First-principles data

With PBEsol, we obtain for Sr6Bi3I2Br (space group C2/m) a longitudinal wave speed cL in a polycrystal of 2.747 km/s, a shear sound speed (polycrystalline) of 1.568 km/s and a Debye characteristic temperature from elastic data of 153.7 K. Calculations on ZrPdSn (space group F-43m) with PET-OMAD-S (machine-learned potential) yield a longitudinal wave speed cL in a polycrystal of 4.771 km/s, a shear sound speed (polycrystalline) of 2.461 km/s and a Debye characteristic temperature from elastic data of 297.9 K.